First-principles data

crystal; case; theory; remark; result
methylated amorphous SiO2 (a model of SiOCH), with 2.8 Si-CH3 and 1.4 OH per nm²; "reaction [C7H5O2]* + Ru(tmm)(CO)3 → [C7H5O2]Ru(tmm)(CO)2* + CO (Ru(tmm)(CO)3 = tricarbonyl(trimethylenemethane)ruthenium) at a full inhibitor layer of benzoic acid (bound by PhCOOH + OH* → C7H5O2* + H2O; 0.7 per nm²), 1.45 nm² cell"; optB88-vdW//r2SCAN+rVV10; "not checked against measurements; an unconfirmed saddle; one patch of a glass that a learned potential made; the slab may have a lower form"; "saddle-point energy relative to the isolated reactants 1.03 eV; activation energy Ea referenced to the adsorbed state 1.84 eV"
bare W(110); "reaction Hf(OtBu)4 → C16H35HfO4* + H* (by C-H scission; Hf(OtBu)4 = tetrakis(tert-butoxo)hafnium) at a full inhibitor layer of (dimethylamino)trimethylsilane (bound by SiMe3(NMe2) → SiC5H14N* + ½ H2; 2.0 per nm²), less one molecule per cell,, 1.48 nm² cell"; r2SCAN+rVV10; not checked against measurements; "saddle-point energy relative to the isolated reactants -0.64 eV; activation energy Ea referenced to the adsorbed state 0.69 eV; ETS(inhibited) − ETS(uninhibited), each at its best site 2.27 eV; reaction energy with the products still adsorbed, referenced to the separated reactants -1.86 eV"
clean TiN (100) facet; "reaction [CH3O]* + Ru(EtCp)2 → EtCp* + [CH3O]Ru(EtCp)* (Ru(EtCp)2 = bis(ethylcyclopentadienyl)ruthenium) at a full inhibitor layer of trimethoxy(phenyl)silane (bound by SiPh(OMe)3 → SiC8H11O2* + CH3O*; 1.1 per nm²), less one molecule per cell,, supercell area of 1.78 nm²"; rev-vdW-DF2//r2SCAN+rVV10; "not checked against measurements; an unconfirmed saddle; its electronic state is in doubt"; "saddle-point energy relative to the isolated reactants 1.74 eV; activation energy Ea referenced to the adsorbed state 2.82 eV"
amorphous Si3N4 with 4.3 NH2 and 4.3 NH per nm², carrying the product of N-H* + RuCp2 → N-Ru(C5H5)* + CpH; reaction Ru(C5H5)* + H2 → RuH(C5H5)* + H* (with that H on an atom that held the fragment), 1.16 nm² cell; ωB97M-V//r2SCAN+rVV10; "not checked against measurements; its edge-sharing tetrahedra may be unusually reactive; one patch of a glass that a learned potential made; the slab has a lower form"; "saddle-point energy relative to the isolated reactants 0.54 eV; reaction energy with the products still adsorbed, referenced to the separated reactants -0.51 eV"